Relaxed structures from a DFT study of an ordered monolayer of the aminosilane C15H35NSi (O-H* + R-SiMe2(NMe2) → O-SiMe2R* + HNMe2, R = undecyl) on 4H-SiC(0001), with one OH on each top Si atom

They can include metastable forms, forms that only their symmetry keeps from distorting, and reference structures, such as a clean host or a free molecule. Many lattices were held, and may come from another functional. Learned potentials proposed many of the starting structures, and made any amorphous part.

A slab (16 C, 8 H, 4 O and 16 Si atoms), relaxed in rev-vdW-DF2 with the first 12 atoms held:
44
Lattice="-5.3259 3.0749 0 0 -6.1498 0 0 0 48" pbc="T T F"
H 0 -3.075 1
H -2.663 -1.537 1
H 0 0 1
H -2.663 1.538 1
C 0 -3.075 2.098
C -2.663 -1.538 2.098
C 0 0 2.098
C -2.663 1.537 2.098
Si -1.775 -3.075 2.729
Si -4.438 -1.537 2.729
Si -1.775 0 2.729
Si -4.438 1.537 2.729
C -1.776 -3.075 4.624
C -4.439 -1.537 4.624
C -1.776 0 4.624
C -4.439 1.537 4.624
Si -0.001 -3.075 5.259
Si -2.664 -1.537 5.259
Si -0.001 0 5.259
Si -2.664 1.537 5.259
C -0.002 -3.076 7.15
C -2.665 -1.538 7.15
C -0.002 -0.001 7.15
C -2.665 1.537 7.15
Si -0.89 -4.613 7.79
Si -3.553 -3.075 7.79
Si -0.89 -1.538 7.79
Si -3.553 0 7.79
C -0.884 -4.613 9.69
C -3.547 -3.074 9.689
C -0.883 -1.538 9.689
C -3.546 0.001 9.689
Si -2.651 -4.612 10.304
Si -5.314 -3.076 10.303
Si -2.651 -1.536 10.303
Si -5.314 0 10.304
O -2.53 -4.605 11.968
O -5.191 -3.079 11.968
O -2.528 -1.532 11.968
O -5.193 -0.003 11.968
H -0.737 -3.093 12.421
H -3.397 -1.516 12.422
H -0.735 -0.022 12.422
H -3.4 1.563 12.421

A slab (29 C, 36 H, 4 O and 17 Si atoms), relaxed in rev-vdW-DF2 with the first 12 atoms held:
86
Lattice="-5.3259 3.0749 0 0 -6.1498 0 0 0 48" pbc="T T F"
H 0 -3.075 1
H -2.663 -1.537 1
H 0 0 1
H -2.663 1.538 1
C 0 -3.075 2.098
C -2.663 -1.537 2.098
C 0 0 2.098
C -2.663 1.537 2.098
Si -1.775 -3.075 2.729
Si -4.438 -1.537 2.729
Si -1.775 0 2.729
Si -4.438 1.537 2.729
C -1.775 -3.077 4.623
C -4.437 -1.536 4.625
C -1.776 0 4.624
C -4.439 1.538 4.627
Si -0.001 -6.147 5.256
Si -0.001 -3.075 5.261
Si -2.66 -1.54 5.258
Si -2.663 1.538 5.261
C -0.001 -6.144 7.143
C -2.656 -1.544 7.147
C -0.002 -3.076 7.155
C -2.664 1.537 7.154
Si -0.889 -4.616 7.8
Si -3.56 -3.074 7.791
Si -0.878 -1.527 7.792
Si -3.547 -0.009 7.778
C -0.891 -4.614 9.712
C -3.565 -3.077 9.686
C -0.863 -1.521 9.694
C -3.538 -0.025 9.666
Si -2.636 -1.56 10.274
Si -5.306 0 10.269
Si -2.677 1.527 10.285
Si -5.323 -3.06 10.393
O -2.473 -1.652 11.932
O -5.166 0.035 11.933
O -2.731 1.492 11.935
O -5.263 -3.019 12.053
H -3.52 0.994 12.256
H -0.663 -2.707 12.357
H -3.228 -2.092 12.373
Si -0.099 -6.009 13.731
H -1.667 -4.078 13.955
H -1.09 -2.049 13.979
H -3.78 -1.054 14.027
H -4.674 0.867 14.242
H -2.511 0.553 14.315
C -1.559 -5.062 14.419
H -3.011 -2.612 14.459
C -3.948 -2.04 14.48
C -0.225 -1.587 14.483
H -1.367 -4.92 15.497
H -4.198 -1.867 15.542
C -0.495 -1.645 15.999
H -0.987 -2.608 16.24
H -1.232 -0.871 16.28
H -3.909 -3.802 16.542
H -3.996 0.608 16.818
C -4.58 1.545 16.896
H -0.689 -5.596 17.76
C -4.974 1.812 18.353
C -0.078 -5.962 18.608
H -4.508 -2.235 18.636
H -0.483 -1.938 18.621
H -4.143 1.554 19.034
H -1.846 -3.951 19.28
H -1.796 -0.276 19.822
C -0.891 0.359 19.89
C -1.311 -4.349 20.166
H -0.41 -3.716 20.282
H -3.15 -2.355 20.802
H -0.314 -0.03 20.753
H -3.104 1.316 21.271
C -2.201 -4.206 21.4
C -2.626 -2.766 21.688
H -1.725 -2.136 21.826
H -1.671 -4.614 22.283
H -4.5 -0.771 22.319
H -4.423 -3.27 22.779
C -3.528 -2.632 22.915
C -3.957 -1.19 23.183
H -3.083 -0.545 23.365
H -3 -3.035 23.799
H -4.619 -1.116 24.061

A slab (29 C, 36 H, 4 O and 17 Si atoms), relaxed in rev-vdW-DF2 with the first 12 atoms held:
86
Lattice="-5.3259 3.0749 0 0 -6.1498 0 0 0 48" pbc="T T F"
H 0 -3.075 1
H -2.663 -1.537 1
H 0 0 1
H -2.663 1.538 1
C 0 -3.075 2.098
C -2.663 -1.537 2.098
C 0 0 2.098
C -2.663 1.537 2.098
Si -1.775 -3.075 2.729
Si -4.438 -1.537 2.729
Si -1.775 0 2.729
Si -4.438 1.537 2.729
C -1.775 -3.076 4.625
C -4.439 -1.538 4.624
C -1.776 0 4.627
C -4.439 1.538 4.623
Si -2.664 -1.539 5.256
Si -5.324 0.002 5.257
Si 0 -0.001 5.26
Si -2.665 1.538 5.26
C -2.665 -1.542 7.143
C -5.321 0.004 7.147
C -0.002 -0.001 7.154
C -2.667 1.539 7.154
Si -0.887 -4.606 7.777
Si -3.552 -3.07 7.799
Si -0.898 -1.54 7.79
Si -3.543 -0.009 7.79
C -0.881 -4.594 9.667
C -3.554 -3.068 9.712
C -0.902 -1.54 9.686
C -3.53 -0.013 9.692
Si -2.649 -4.609 10.269
Si -5.303 0.014 10.271
Si -0.014 0.005 10.282
Si -2.661 -1.544 10.392
O -2.524 -4.637 11.935
O -0.062 0.022 11.934
O -5.139 0.071 11.93
O -2.605 -1.564 12.053
H -0.852 -5.637 12.259
H -0.604 -2.66 12.391
H -3.356 1.195 12.353
Si -2.7 -1.519 13.733
H -5.072 -1.877 13.946
H -4.24 -3.41 14.074
H -0.245 -1.74 14.089
H -1.85 0.824 14.23
H -1.012 -3.344 14.32
H -3.635 0.767 14.295
C -4.221 -2.373 14.437
C -1.136 -2.262 14.465
C -2.715 0.2 14.491
H -1.167 -2.075 15.55
H -2.681 0.039 15.583
C -4.434 -2.339 15.963
H -2.679 -3.626 16.125
H -0.126 -5.795 16.174
H -4.447 -1.289 16.31
C -3.403 -3.137 16.797
H -2.342 -1.321 17.313
H -3.903 2.187 17.336
H -0.711 -3.199 17.578
C -2.646 -2.266 17.806
C -1.398 -2.916 18.4
H -3.333 -1.963 18.619
H -1.667 -3.863 18.906
H -0.489 -1.016 18.888
H -3.979 0.378 19.023
C -0.668 -1.995 19.378
C -4.663 0.524 19.882
H -1.329 -1.781 20.241
H -4.824 -0.482 20.316
H -3.837 -3.72 20.478
H -1.977 0.704 20.568
C -3.989 1.424 20.918
C -2.65 0.89 21.427
H -4.674 1.569 21.775
H -1.807 -3.336 21.925
H -2.806 -0.097 21.907
H -5.251 -1.96 22.079
C -1.959 -4.317 22.413
C -0.618 -4.853 22.916
H -2.632 -4.13 23.27
H -0.749 0.34 23.448
H -0.13 -4.148 23.607

A slab (33 C, 38 H, 5 O and 21 Si atoms), relaxed in rev-vdW-DF2 with the first 15 atoms held:
97
Lattice="-5.3259 -6.1498 0 2.663 -4.6124 0 0 0 48" pbc="T T F"
H -2.663 -7.687 1
H 0 -6.149 1
H -2.663 -4.612 1
H 0 -3.075 1
H 0 0 1
C -2.663 -7.687 2.098
C 0 -6.15 2.098
C -2.663 -4.612 2.098
C 0 -3.075 2.098
C 0 0 2.098
Si -1.775 -9.225 2.729
Si -1.775 -6.15 2.729
Si 0.888 -4.612 2.729
Si -1.775 -3.075 2.729
Si 0.888 -1.538 2.729
C -1.775 -9.223 4.625
C -1.776 -6.149 4.624
C 0.888 -4.614 4.625
C -1.776 -3.074 4.624
C 0.889 -1.539 4.625
Si -2.662 -7.685 5.261
Si -5.324 -6.15 5.257
Si -0.003 -6.15 5.262
Si -2.663 -4.611 5.259
Si 0 -3.077 5.257
C -5.322 -6.149 7.145
C -2.662 -4.611 7.149
C -0.001 -3.078 7.146
C -2.661 -7.683 7.155
C -0.005 -6.151 7.156
Si -3.55 -9.224 7.778
Si -0.885 -7.696 7.802
Si -3.548 -6.141 7.796
Si -0.894 -4.611 7.798
Si -0.888 -1.537 7.778
C -3.543 -9.22 9.67
C -0.88 -7.699 9.711
C -3.544 -6.134 9.701
C -0.89 -4.608 9.704
C -0.883 -1.536 9.67
Si -2.658 -7.678 10.288
Si -5.322 -6.145 10.282
Si 0.013 -6.15 10.283
Si 0.018 -3.067 10.284
Si -2.65 -4.611 10.394
O -5.269 -6.176 11.943
O 0.115 -6.191 11.945
O 0.198 -3.037 11.943
O -2.602 -7.593 11.952
O -2.574 -4.606 12.046
H -3.485 -7.39 12.337
H -0.727 -6.474 12.362
H 1.897 -4.327 12.38
H -0.596 -2.738 12.432
Si -2.573 -4.612 13.723
H -2.37 -8.925 13.762
H -1.665 -2.187 13.946
H -1.841 -7.008 14.169
H -4.547 -5.912 14.28
C -1.655 -9.449 14.412
C -1.591 -3.164 14.438
C -1.633 -6.001 14.541
H -0.552 -5.822 14.545
H -0.531 -3.462 14.468
H -3.806 -8.247 15.308
H -1.908 -3.028 15.486
H -1.965 -5.964 15.597
C -1.906 -9.064 15.884
H 1.414 -3.717 15.994
C -3.409 -8.887 16.121
H -1.389 -8.125 16.149
H -4.164 -5.226 16.563
H -0.34 -1.388 16.574
C -3.839 -8.263 17.45
H -0.5 -2.943 17.388
C -0.033 -1.944 17.482
H -3.347 -7.278 17.572
H 0.255 -5.216 17.67
H -3.507 -8.884 18.303
H 0.098 -6.77 18.491
C 0.519 -5.752 18.604
H -1.925 -4.45 18.704
C -0.619 -1.239 18.701
H -0.184 -0.226 18.79
H -2.085 -6.001 19.534
C -1.673 -4.979 19.644
H -0.337 -1.777 19.627
H -1.493 -8.334 19.708
C -0.153 -5.059 19.787
H 0.262 -4.038 19.9
H -4.325 -5.222 20.645
C -1.219 -8.825 20.657
H 0.099 -5.595 20.723
C -2.363 -4.281 20.816
H -1.953 -3.26 20.921
H -1.694 -8.259 21.475
H -2.11 -4.81 21.754

A slab (33 C, 38 H, 5 O and 21 Si atoms), relaxed in rev-vdW-DF2 with the first 15 atoms held:
97
Lattice="-5.3259 -6.1498 0 2.663 -4.6124 0 0 0 48" pbc="T T F"
H -2.663 -7.687 1
H 0 -6.149 1
H -2.663 -4.612 1
H 0 -3.075 1
H 0 0 1
C -2.663 -7.687 2.098
C 0 -6.15 2.098
C -2.663 -4.612 2.098
C 0 -3.075 2.098
C 0 0 2.098
Si -1.775 -9.225 2.729
Si -1.775 -6.15 2.729
Si 0.888 -4.612 2.729
Si -1.775 -3.075 2.729
Si 0.888 -1.538 2.729
C -1.778 -9.225 4.625
C -1.774 -6.152 4.624
C 0.889 -4.611 4.625
C -1.774 -3.077 4.624
C 0.887 -1.536 4.624
Si -2.666 -7.687 5.261
Si 0.004 -6.151 5.255
Si -2.665 -4.616 5.256
Si 0.001 -3.072 5.262
Si 0 0 5.263
C 0.006 -6.151 7.142
C -2.667 -4.618 7.143
C -2.669 -7.688 7.154
C 0.002 -3.07 7.155
C 0.001 -0.001 7.156
Si -0.888 -7.687 7.771
Si -3.556 -6.151 7.806
Si -0.888 -4.614 7.77
Si 1.778 -3.083 7.801
Si -0.886 -1.531 7.807
C -0.883 -7.686 9.656
C -3.552 -6.15 9.725
C -0.884 -4.615 9.651
C 1.783 -3.087 9.706
C -0.883 -1.529 9.722
Si -2.644 -7.7 10.281
Si -0.007 -6.147 10.291
Si -2.643 -4.597 10.27
Si 0.005 -3.087 10.286
Si -5.322 -6.152 10.406
O -2.479 -7.79 11.945
O -0.034 -6.154 11.948
O -2.466 -4.502 11.938
O 0.076 -3.135 11.943
O -5.261 -6.14 12.053
H -0.911 -5.959 12.34
H -0.768 -3.472 12.322
H -3.27 -8.148 12.401
H -3.25 -4.1 12.374
Si -2.645 -10.7 13.729
H -2.772 -6.453 13.804
H -1.005 -2.204 13.805
H 0.97 -2.72 14.128
H 0.56 -5.569 14.318
C -3.55 -5.974 14.407
C -1.063 -1.313 14.442
C -3.38 -9.177 14.519
H -2.691 -8.326 14.528
H -3.288 -4.907 14.499
H -1.062 -3.783 15.34
H -3.521 -6.391 15.427
H 1.799 -3.322 15.576
C -0.842 -1.726 15.912
H -2.536 -3.068 15.992
C -1.438 -3.119 16.143
H 0.232 -1.75 16.167
H -1.356 -5.752 16.593
H 1.358 -5.604 16.598
H -2.827 -5.139 17.345
C -1.731 -5.213 17.485
C -1.142 -3.801 17.479
H -0.046 -3.849 17.635
H -1.714 -7.944 17.681
H -1.551 -3.212 18.321
H -3.184 -7.328 18.44
C -2.094 -7.45 18.597
C -1.45 -6.067 18.719
H -4.833 -5.609 18.717
H -0.357 -6.176 18.854
H 1.703 -3.439 19.499
C -2.535 -9.733 19.642
H -1.824 -5.558 19.628
H -0.02 -1.756 19.742
C -1.86 -8.369 19.795
H -0.773 -8.509 19.945
H 1.23 -5.739 20.616
H -2.234 -7.879 20.715
C -0.339 -1.254 20.67
C -4.966 -6.054 20.83
H -3.88 -6.208 20.963
H -0.12 -1.932 21.511
H -2.656 -10.171 21.754

A slab (33 C, 38 H, 5 O and 21 Si atoms), relaxed in rev-vdW-DF2 with the first 15 atoms held:
97
Lattice="-5.3259 -6.1498 0 2.663 -4.6124 0 0 0 48" pbc="T T F"
H -2.663 -7.687 1
H 0 -6.149 1
H -2.663 -4.612 1
H 0 -3.075 1
H 0 0 1
C -2.663 -7.687 2.098
C 0 -6.15 2.098
C -2.663 -4.612 2.098
C 0 -3.075 2.098
C 0 0 2.098
Si -1.775 -9.225 2.729
Si -1.775 -6.15 2.729
Si 0.888 -4.612 2.729
Si -1.775 -3.075 2.729
Si 0.888 -1.538 2.729
C -1.776 -9.223 4.625
C -4.437 -7.685 4.625
C -1.777 -6.15 4.625
C 0.889 -4.615 4.624
C -1.774 -3.078 4.624
Si -2.661 -10.76 5.263
Si -2.663 -7.687 5.263
Si -0.002 -6.154 5.255
Si -2.666 -4.613 5.262
Si 0.004 -3.076 5.255
C -0.003 -6.156 7.142
C 0.007 -3.075 7.141
C -2.66 -10.758 7.157
C -2.663 -7.688 7.157
C -2.669 -4.615 7.156
Si -3.549 -9.219 7.807
Si -0.893 -7.688 7.804
Si -3.548 -6.159 7.807
Si -0.885 -4.612 7.769
Si -0.888 -1.54 7.771
C -3.547 -9.217 9.72
C -0.889 -7.688 9.72
C -3.543 -6.165 9.719
C -0.879 -4.61 9.652
C -0.885 -1.541 9.653
Si 0.018 -6.136 10.269
Si -2.639 -4.622 10.274
Si -0.005 -3.07 10.293
Si -0.001 -0.012 10.294
Si -2.654 -7.697 10.41
O 0.178 -6.041 11.939
O -2.441 -4.69 11.933
O -5.288 -6.199 11.95
O -0.031 -3.064 11.953
O -2.57 -7.728 12.056
H 1.851 -4.982 12.332
H -0.91 -2.865 12.341
H -0.616 -5.641 12.361
H -3.239 -4.979 12.423
Si -2.627 -7.652 13.734
H -4.278 -5.771 13.824
H 1.244 -3.523 13.764
H -2.738 -3.359 13.873
H -2.633 -5.261 14.344
C -0.88 -7.494 14.44
C -3.373 -6.067 14.362
H -0.627 -6.424 14.528
C -3.628 -9.051 14.55
H -0.125 -1.772 15.014
H -2.941 -9.698 15.117
H -0.678 -4.174 15.301
H -3.65 -6.213 15.417
H -0.886 -7.908 15.462
C 0.594 -2.446 15.52
C -0.17 -3.627 16.121
H 1.032 -1.857 16.35
H 0.549 -4.345 16.564
H -2.46 -4.905 16.712
H -1.848 -2.421 16.749
C -1.206 -3.219 17.17
C -2.086 -4.389 17.614
H -4.566 -5.592 17.784
H -1.179 -7.791 17.969
H -0.694 -2.771 18.043
H -1.47 -5.137 18.15
C -3.284 -3.991 18.477
C -4.237 -5.158 18.75
H 1.243 -4.867 18.933
H -3.379 -8.607 19.029
H -3.686 -5.965 19.273
H -2.934 -3.565 19.437
C -2.806 -9.386 19.571
C 1.602 -4.42 19.882
H -0.876 -5.735 20.192
H -0.207 -3.288 20.24
H -0.472 -0.599 20.388
H -2.479 -8.919 20.521
C 0.4 -4.055 20.756
C -0.478 -5.259 21.102
H 0.098 -6.024 21.649
H -1.336 -4.969 21.73
H 0.763 -3.581 21.687

A slab (37 C, 40 H, 6 O and 25 Si atoms), relaxed in rev-vdW-DF2 with the first 18 atoms held:
108
Lattice="-5.3259 6.1498 0 -5.3259 -3.0749 0 0 0 48" pbc="T T F"
H -2.663 -1.537 1
H -5.326 0 1
H 0 0 1
H -7.989 1.538 1
H -2.663 1.538 1
H -5.326 3.075 1
C -2.663 -1.538 2.098
C -5.326 0 2.098
C 0 0 2.098
C -7.989 1.537 2.098
C -2.663 1.537 2.098
C -5.326 3.075 2.098
Si -4.438 -1.538 2.729
Si -7.101 0 2.729
Si -1.775 0 2.729
Si -4.438 1.537 2.729
Si -7.101 3.075 2.729
Si -4.438 4.612 2.729
C -4.437 -1.537 4.625
C -7.102 -0.001 4.625
C -1.775 -0.002 4.626
C -4.438 1.536 4.627
C -7.102 3.075 4.621
C -4.439 4.614 4.623
Si -5.326 -3.072 5.26
Si -5.327 -0.003 5.261
Si -7.99 1.539 5.255
Si -2.661 1.534 5.261
Si -5.327 3.077 5.254
Si -7.989 4.61 5.261
C -7.991 1.539 7.142
C -5.328 3.079 7.141
C -5.325 -3.07 7.152
C -5.329 -0.005 7.153
C -2.66 1.53 7.154
C -7.988 4.607 7.155
Si -6.212 -1.542 7.812
Si -3.553 -0.008 7.791
Si -6.215 1.54 7.774
Si -8.882 3.07 7.8
Si -3.55 3.073 7.771
Si -6.209 4.622 7.79
C -6.209 -1.541 9.734
C -3.55 -0.02 9.691
C -6.208 1.545 9.664
C -8.88 3.062 9.709
C -3.546 3.069 9.654
C -6.2 4.63 9.689
Si -5.32 0.014 10.302
Si -7.973 1.518 10.284
Si -2.673 1.53 10.297
Si -5.311 3.083 10.264
Si -7.966 4.594 10.288
Si -10.644 3.074 10.393
O -2.722 1.557 11.948
O -5.228 3.125 11.928
O -7.789 4.516 11.947
O -5.236 0.12 11.972
O -7.85 1.411 11.955
O -10.56 3.072 12.047
H -6.066 0.507 12.343
H -8.591 0.884 12.331
H -3.566 1.194 12.304
H -6.057 3.488 12.316
H -8.588 4.228 12.434
Si -0.065 0.005 13.723
H -2.571 0.076 13.947
H -4.129 3.974 14.036
H -4.407 -0.805 14.1
H -6.559 3.142 14.17
H -1.822 1.654 14.287
H -8.46 4.1 14.335
C -1.71 0.566 14.402
C -4.2 -1.824 14.455
C -4.908 4.527 14.587
C -6.005 3.553 15.035
H -4.714 1.83 15.267
H -7.079 1.002 15.411
H -4.39 -1.846 15.543
H -1.705 0.325 15.48
H -4.396 4.893 15.501
H -6.753 4.096 15.643
C -5.473 2.381 15.859
C -6.573 1.417 16.305
H -5.273 -0.27 16.588
H -2.42 2.085 16.716
H -4.94 2.774 16.747
H -7.353 1.977 16.86
C -6.049 0.267 17.162
H -5.797 -2.428 17.515
C -7.129 -0.726 17.594
H -2.822 -0.241 17.552
H -5.532 0.671 18.054
C -1.231 1.068 18.204
H -2.491 2.832 18.314
H -8.554 3.509 18.359
H -6.249 4.462 18.387
C -2.282 -0.004 18.489
H -6.01 -1.764 19.135
C -7.025 4.858 19.073
H -3.046 0.401 19.181
C -8.078 3.777 19.321
H -6.697 2.09 19.384
H -3.56 -1.954 19.95
C -7.512 2.524 19.985
H -6.503 5.089 20.022
H -8.285 1.75 20.114
H -7.101 2.758 20.981

A slab (37 C, 40 H, 6 O and 25 Si atoms), relaxed in rev-vdW-DF2 with the first 18 atoms held:
108
Lattice="-7.9889 -4.6124 0 2.663 -4.6124 0 0 0 48" pbc="T T F"
H -5.326 -6.15 1
H -2.663 -4.612 1
H -5.326 -3.075 1
H 0 -3.075 1
H -2.663 -1.537 1
H 0 0 1
C -5.326 -6.15 2.098
C -2.663 -4.612 2.098
C -5.326 -3.075 2.098
C 0 -3.075 2.098
C -2.663 -1.538 2.098
C 0 0 2.098
Si -4.438 -7.687 2.729
Si -1.775 -6.15 2.729
Si -4.438 -4.612 2.729
Si 0.888 -4.612 2.729
Si -1.775 -3.075 2.729
Si 0.888 -1.538 2.729
C -4.438 -7.689 4.624
C -1.774 -6.15 4.624
C -4.437 -4.615 4.623
C 0.886 -4.612 4.626
C -1.775 -3.073 4.625
C 0.886 -1.537 4.625
Si -5.327 -6.153 5.256
Si -2.661 -4.612 5.259
Si -5.324 -3.077 5.253
Si 0 -3.075 5.261
Si -2.663 -1.537 5.265
Si -0.003 -0.001 5.263
C -5.328 -6.154 7.145
C -2.659 -4.611 7.15
C -5.324 -3.077 7.139
C 0 -6.148 7.161
C 0 -3.074 7.151
C -0.005 -0.002 7.159
Si -3.548 -6.153 7.773
Si -6.212 -4.612 7.778
Si -0.884 -4.604 7.802
Si -3.553 -3.076 7.791
Si 1.769 -3.074 7.8
Si -0.886 -1.547 7.805
C -3.541 -6.156 9.659
C -6.204 -4.611 9.671
C -0.878 -4.598 9.705
C -3.548 -3.078 9.694
C 1.774 -3.072 9.71
C -0.881 -1.552 9.713
Si -5.302 -6.143 10.277
Si -7.972 -4.617 10.276
Si -2.653 -4.621 10.293
Si -5.319 -3.074 10.299
Si -2.659 -1.535 10.302
Si 0.009 -3.076 10.396
O -5.117 -6.092 11.944
O -7.84 -4.654 11.936
O 0.067 -6.086 11.962
O -2.577 -4.698 11.951
O -5.265 -3.071 11.967
O 0.063 -3.069 12.047
H -3.475 -7.516 12.381
H -0.817 -5.904 12.354
H -5.917 -5.79 12.424
H -3.447 -4.921 12.354
H 1.981 -4.933 12.378
Si 0.07 -3.105 13.724
H -2.443 -3.031 13.827
H -6.967 -5.297 13.962
H 0.869 -5.5 14.125
H -1.821 -5.482 14.212
H 2.163 -4.265 14.297
C -6.913 -6.279 14.442
C 1.101 -4.481 14.45
H -5.856 -6.594 14.468
C -1.643 -3.325 14.524
C -1.89 -4.754 15.041
H -4.069 -4.683 15.085
H -3.536 -7.058 15.347
H -1.693 -2.632 15.387
H 0.934 -4.435 15.541
H 0.757 -1.532 15.49
C -3.228 -4.957 15.753
H -1.095 -5.041 15.753
C -3.386 -6.403 16.23
H -4.787 -8.649 16.523
H -3.292 -4.267 16.617
H -2.433 -6.742 16.683
H -5.452 -6.179 16.832
C -4.524 -6.633 17.224
H -0.89 -1.195 17.414
C -4.76 -8.12 17.494
H 1.081 -3.375 17.704
H -6.558 -3.931 18.04
H -4.304 -6.103 18.171
C 1.938 -3.822 18.248
H -2.412 -3.037 18.155
H -0.459 -5.248 18.423
C -0.959 -0.712 18.409
C 0.356 -5.684 19.034
H -0.141 -1.151 19.013
H -2.04 -7.141 19.133
H -6.04 -7.948 19.243
C -2.523 -2.58 19.157
C -3.885 -2.949 19.742
H -4.028 -4.041 19.785
H -1.717 -3.016 19.777
H 0.271 -5.214 20.034
H -3.997 -2.555 20.765

A slab (37 C, 40 H, 6 O and 25 Si atoms), relaxed in rev-vdW-DF2 with the first 18 atoms held:
108
Lattice="-5.3259 6.1498 0 -5.3259 -3.0749 0 0 0 48" pbc="T T F"
H -2.663 -1.537 1
H -5.326 0 1
H 0 0 1
H -7.989 1.538 1
H -2.663 1.538 1
H -5.326 3.075 1
C -2.663 -1.538 2.098
C -5.326 0 2.098
C 0 0 2.098
C -7.989 1.537 2.098
C -2.663 1.537 2.098
C -5.326 3.075 2.098
Si -4.438 -1.538 2.729
Si -7.101 0 2.729
Si -1.775 0 2.729
Si -4.438 1.537 2.729
Si -7.101 3.075 2.729
Si -4.438 4.612 2.729
C -4.437 -1.538 4.624
C -7.102 0 4.624
C -1.775 -0.002 4.627
C -4.438 1.536 4.627
C -7.101 3.073 4.623
C -4.44 4.615 4.623
Si -5.325 -3.072 5.262
Si -5.328 -0.003 5.259
Si -7.992 1.538 5.257
Si -2.66 1.536 5.26
Si -5.326 3.077 5.255
Si -7.988 4.608 5.261
C -7.995 1.535 7.147
C -5.326 3.081 7.141
C -5.324 -3.069 7.156
C -5.33 -0.004 7.151
C -2.658 1.533 7.153
C -7.987 4.605 7.153
Si -6.213 -1.541 7.813
Si -3.551 -0.006 7.78
Si -6.216 1.544 7.769
Si -8.88 3.069 7.804
Si -3.552 3.067 7.782
Si -6.209 4.622 7.793
C -6.207 -1.537 9.741
C -3.548 -0.014 9.667
C -6.211 1.553 9.652
C -8.877 3.059 9.719
C -3.55 3.059 9.681
C -6.205 4.634 9.688
Si -5.314 0.026 10.278
Si -7.968 1.513 10.28
Si -2.667 1.517 10.314
Si -5.324 3.091 10.277
Si -7.985 4.601 10.288
Si -10.64 3.076 10.4
O -5.21 0.199 11.931
O -7.794 1.393 11.94
O -5.244 3.146 11.948
O -2.71 1.411 11.985
O -7.973 4.536 11.951
O -5.305 6.117 12.046
H -6.041 0.573 12.31
H -3.639 1.217 12.277
H -2.489 -0.738 12.364
H -8.586 1.029 12.391
H -6.088 3.445 12.354
Si -5.267 -2.997 13.719
H -6.257 -0.751 14.103
H -4.476 -0.621 14.097
H -8.186 2.43 14.099
H -3.793 3.204 14.057
H -7.031 4.412 14.234
H -2.372 -0.083 14.304
C -5.32 -1.25 14.397
C -1.475 -0.694 14.49
C -9.158 2.26 14.589
C -4.043 3.845 14.922
H -5.113 3.647 15.118
H -5.314 -1.338 15.499
H -3.573 1.295 15.542
H -9.106 2.82 15.547
H -1.294 -0.66 15.579
H -7.494 0.35 15.939
C -3.255 3.343 16.136
C -3.618 1.894 16.471
H -3.121 -0.743 16.75
H -4.675 1.85 16.801
H -3.463 3.996 17.006
H -1.666 1.327 17.191
C -2.721 1.233 17.518
H -7.411 3.272 17.538
C -3.04 -0.249 17.735
H -4.034 -0.357 18.208
H -6.306 5.406 18.171
H -6.422 1.045 18.387
H -2.787 1.78 18.479
C -1.987 -0.982 18.569
C -7.492 3.649 18.577
H -8.518 3.399 18.913
H -5.452 3.203 19.151
C -6.611 1.396 19.418
C -6.478 2.92 19.46
H -2 -0.598 19.608
H -7.657 1.115 19.646
H -4.617 0.964 20.194
H -5.745 -0.409 20.304
C -5.667 0.687 20.388
H -6.589 3.268 20.505
H -5.894 0.962 21.431

A slab (24 C, 12 H, 6 O and 24 Si atoms), relaxed in rev-vdW-DF2 with the first 18 atoms held:
66
Lattice="-5.3259 6.1498 0 -5.3259 -3.0749 0 0 0 48" pbc="T T F"
H -2.663 -1.537 1
H -5.326 0 1
H 0 0 1
H -7.989 1.538 1
H -2.663 1.538 1
H -5.326 3.075 1
C -2.663 -1.538 2.098
C -5.326 0 2.098
C 0 0 2.098
C -7.989 1.537 2.098
C -2.663 1.537 2.098
C -5.326 3.075 2.098
Si -4.438 -1.538 2.729
Si -7.101 0 2.729
Si -1.775 0 2.729
Si -4.438 1.537 2.729
Si -7.101 3.075 2.729
Si -4.438 4.612 2.729
C -4.437 -1.538 4.625
C -7.102 -0.001 4.624
C -1.774 -0.001 4.625
C -4.439 1.536 4.624
C -7.101 3.074 4.624
C -4.438 4.612 4.625
Si -5.325 -3.075 5.26
Si -5.327 -0.001 5.259
Si -7.989 1.537 5.259
Si -2.664 1.536 5.259
Si -5.326 3.074 5.258
Si -7.988 4.612 5.26
C -5.329 -0.003 7.15
C -2.665 1.533 7.149
C -5.326 3.073 7.149
C -7.989 1.535 7.15
C -10.648 3.075 7.151
C -7.986 4.611 7.15
Si -6.217 -1.541 7.791
Si -3.554 -0.005 7.79
Si -6.214 1.536 7.789
Si -8.872 3.075 7.793
Si -3.551 3.071 7.788
Si -6.21 4.613 7.791
C -6.219 -1.542 9.692
C -3.556 -0.008 9.689
C -6.209 1.539 9.689
C -8.868 3.075 9.695
C -3.547 3.072 9.688
C -6.206 4.616 9.691
Si -5.328 -0.005 10.306
Si -7.977 1.536 10.301
Si -2.666 1.529 10.308
Si -10.647 3.075 10.313
Si -5.315 3.079 10.299
Si -7.983 4.611 10.311
O -5.293 -0.028 11.976
O -7.84 1.522 11.967
O -2.635 1.489 11.978
O -5.183 3.093 11.966
O -7.981 4.568 11.978
O -5.331 6.104 11.978
H -5.11 -2.256 12.389
H -2.443 -0.711 12.38
H -6.148 0.251 12.375
H -8.7 1.57 12.437
H -3.502 1.712 12.382
H -6.032 3.263 12.429
